{"compound": "tetragonal BaCdGa3", "space_group": "I-4m2, No. 119", "method": "TM", "formation enthalpy [eV atom⁻¹]": -0.42}
{"compound": "TaNb2SiC4", "space_group": "P3m1", "method": "r2SCAN+rVV10", "formation enthalpy [eV atom⁻¹]": -0.04}
{"compound": "monoclinic strontium nitride", "space_group": "C2/m, No. 12", "method": "r2SCAN", "formation enthalpy [eV atom⁻¹]": -0.63, "measured": "Sr3N2 (phase not stated): formation enthalpy -93.4 kcal/mol, or -0.81 eV/atom (298 K)"}
{"compound": "tetragonal Al5P2AsSb2", "space_group": "I-4m2, No. 119", "method": "mBEEF", "formation enthalpy [eV atom⁻¹]": -0.50}
{"compound": "cubic TiCuZnIn", "space_group": "F-43m, No. 216", "method": "BEEF-vdW", "formation enthalpy [eV atom⁻¹]": 0.00}
{"compound": "tetragonal ZrCuGe2", "space_group": "P4/nmm, No. 129", "method": "r2SCAN+D3(BJ)+SOC", "formation enthalpy [eV atom⁻¹]": -0.54}
{"compound": "trigonal CaAg2Te2", "space_group": "P-3m1, No. 164", "method": "HSE06", "formation enthalpy [eV atom⁻¹]": -0.85}
{"compound": "orthorhombic TaZrCN", "space_group": "Pmm2, No. 25", "method": "r2SCAN-L", "formation enthalpy [eV atom⁻¹]": -1.15}
{"compound": "monoclinic Sn2PbGeSe2Te2", "space_group": "Pm, No. 6", "method": "r2SCAN+rVV10", "formation enthalpy [eV atom⁻¹]": -0.32}
{"compound": "CdSiP2", "space_group": "I-42d", "method": "WC", "formation enthalpy [eV atom⁻¹]": -0.21, "measured": "formation enthalpy -108.8 kJ/mol"}
{"compound": "monoclinic CuCdGaS3", "space_group": "Cm, No. 8", "method": "SevenNet-l3i5 (machine-learned potential)", "formation enthalpy [eV atom⁻¹]": -0.58}
{"compound": "hexagonal Pt3Au", "space_group": "P-6m2, No. 187", "method": "PBEsol", "formation enthalpy [eV atom⁻¹]": 0.05}
{"compound": "tetragonal MgCdGe2As4", "space_group": "I-4, No. 82", "method": "PET-OMat-S (machine-learned potential)", "formation enthalpy [eV atom⁻¹]": -0.17}
{"compound": "trigonal Mn2FePt9", "space_group": "P-3m1, No. 164", "method": "PET-OMat-S (machine-learned potential)", "formation enthalpy [eV atom⁻¹]": -0.32}
{"compound": "orthorhombic CsLi2Bi", "space_group": "Pmmn, No. 59", "method": "rMS-RPBEl", "formation enthalpy [eV atom⁻¹]": -0.48}
{"compound": "monoclinic Na2Cu2ZrTe4", "space_group": "C2/m, No. 12", "method": "r2SCAN", "formation enthalpy [eV atom⁻¹]": -0.78}
{"compound": "tetragonal CsInS2", "space_group": "I-4m2, No. 119", "method": "HSE06", "formation enthalpy [eV atom⁻¹]": -1.01}
{"compound": "tetragonal BaPt2As2", "space_group": "I4/mmm, No. 139", "method": "LDA", "formation enthalpy [eV atom⁻¹]": -0.79}
{"compound": "tetragonal ScAuF4", "space_group": "P4/mmm, No. 123", "method": "rev-vdW-DF2", "formation enthalpy [eV atom⁻¹]": -2.63}
{"compound": "orthorhombic Zn2SbTe", "space_group": "Amm2, No. 38", "method": "MACE-MPA-0 (machine-learned potential)", "formation enthalpy [eV atom⁻¹]": -0.05}
{"compound": "Cu3Ni", "space_group": "I4/mmm", "method": "WC", "formation enthalpy [eV atom⁻¹]": 0.02}
{"compound": "Ag2Te3Mo3O16", "space_group": "C2", "method": "PBEsol", "formation enthalpy [eV atom⁻¹]": -1.39}
{"compound": "K2ThCl4IBr", "space_group": "Cm", "method": "r2SCAN", "formation enthalpy [eV atom⁻¹]": -2.24}
{"compound": "orthorhombic Mg3HfZr2Ir3In3", "space_group": "Imm2, No. 44", "method": "MACE-MPA-0+D3(BJ) (machine-learned potential)", "formation enthalpy [eV atom⁻¹]": -0.47}
{"compound": "monoclinic Sn6S3Te2Se", "space_group": "Cm, No. 8", "method": "HSE06", "formation enthalpy [eV atom⁻¹]": -0.32}
{"compound": "orthorhombic HfTi2GeO8", "space_group": "Imm2, No. 44", "method": "LAK", "remark": "doubtful: it includes the strain energy of another functional's geometry", "formation enthalpy [eV atom⁻¹]": -3.11}
{"compound": "rhombohedral CaSn2N2", "space_group": "R-3m, No. 166", "method": "LDA", "formation enthalpy [eV atom⁻¹]": -0.73}
{"compound": "hexagonal LaZrZn6", "space_group": "P-6m2, No. 187", "method": "OFR2", "remark": "doubtful: it includes the strain energy of another functional's geometry", "formation enthalpy [eV atom⁻¹]": -0.23}
{"compound": "monoclinic ZrNbSi2O7", "space_group": "C2, No. 5", "method": "PBEsol", "remark": "doubtful: a missing or small moment may come from starting with too little spin, or none", "formation enthalpy [eV atom⁻¹]": -2.69}
{"compound": "orthorhombic TaTiC", "space_group": "Pmmn, No. 59", "method": "PET-MAD-S 1.6 (machine-learned potential)", "formation enthalpy [eV atom⁻¹]": -0.73}
{"compound": "Pt2Si2SO5", "space_group": "Cm", "method": "r2SCAN+rVV10", "formation enthalpy [eV atom⁻¹]": -1.42}
{"compound": "monoclinic Ca4Cl5F3", "space_group": "Pm, No. 6", "method": "r2SCAN", "formation enthalpy [eV atom⁻¹]": -3.23}